| Compound | Case | Functional | Remark | Adsorption energy (negative values indicate binding) [eV] | Adsorption energy relative to that on the clean surface (positive = destabilized) [eV] |
|---|---|---|---|---|---|
| NH3 adsorbed on Mo(321) already carrying 3.6 N(CH3)2 adsorbates per square nanometre | 1.11 nm² cell | optB88-vdW//rev-vdW-DF2 | the same calculation in rev-vdW-DF2 missed its lab check on clean surfaces | -0.71 | 0.48 |